Calculated properties

formula, system, theory, remark, dissociation energy at 0 K [eV]
the gas-phase dissociation RuO2F⁻ → RuOF⁻ + O, -, ωB97M-V//ωB97X-D3(BJ), "not checked against measurements; unsure, as CCSD(T) disagrees; a ground state's spin is unsure", 5.56
gas-phase dissociation AlF3(C2H4)⁺ (in loosely held pieces) → AlF3 + C2H4⁺, -, ωB97M-V//ωB97X-D3(BJ), not checked against measurements, 0.42
gas-phase dissociation RhCp(C2H4)2⁺ → RhCp(C2H4)⁺ + C2H4, -, ωB97M-V//ωB97X-D3(BJ), not checked against measurements, 1.40
the gas-phase dissociation MoO2Cl(OiPr)⁻ → MoO2Cl⁻ + OiPr, -, ωB97M-V//ωB97X-D3(BJ), not checked against measurements; a ground state's spin is unsure, 3.66
gas-phase dissociation TiCl3(NHtBu)⁺ → TiCl2(NHtBu)⁺ (rearranged) + Cl, -, ωB97M-V//ωB97X-D3(BJ), not checked against measurements; the ion is at best metastable, 2.56
gas-phase dissociation PdH(acac)⁻ → Pd(acac)⁻ + H, acac: acetylacetonato, ωB97M-V//ωB97X-D3(BJ), not checked against measurements, 3.04
the gas-phase dissociation ZnMe(OMe)⁺ → Zn(OMe)⁺ + CH3, -, ωB97M-V//ωB97X-D3(BJ), not checked against measurements, 2.61
gas-phase dissociation GaMe2(dmae)⁺ → GaMe2 + dmae⁺ (rearranged), dmae: 2-dimethylaminoethoxo, ωB97M-V//ωB97X-D3(BJ), not checked against measurements, 1.58
gas-phase dissociation GeMe3(OAc)⁻ (in loosely held pieces) → GeMe3⁻ + OAc, -, ωB97M-V//ωB97X-D3(BJ), not checked against measurements; the ion is at best metastable, 2.55
gas-phase dissociation Ir(acac)3⁻ → Ir(acac)2 + acac⁻, acac: acetylacetonato, ωB97M-V//ωB97X-D3(BJ), not checked against measurements; the ion is at best metastable, 0.54
gas-phase dissociation SiH2Me⁻ → SiH2⁻ + CH3, -, ωB97M-V//ωB97X-D3(BJ), not checked against measurements, 2.86
gas-phase cleavage of the parent ion WOCl3⁺ into the fragment ion WOCl2⁺ and atomic Cl, -, ωB97M-V//ωB97X-D3(BJ), not checked against measurements, 4.37
gas-phase reaction InF2(NH2)⁻ → InF(NH2)⁻ + F, -, ωB97M-V//ωB97X-D3(BJ), not checked against measurements, 3.88
IrFCl⁻(g) → IrCl(g) + F⁻(g), -, ωB97M-V//ωB97X-D3(BJ), not checked against measurements, 4.06
reaction CdS⁺(g) → Cd(g) + S⁺(g), -, ωB97M-V//ωB97X-D3(BJ), not checked against measurements, 3.38
the gas-phase dissociation SiCl2(NCMe)⁻ (in loosely held pieces) → SiCl2⁻ + MeCN, NCMe: acetonitrile, ωB97M-V//ωB97X-D3(BJ), not checked against measurements, 0.51